With r2SCAN+rVV10, we obtain for Cs2Hg2P2Se6 [C2/m] a volume of 31.6 Å³/atom.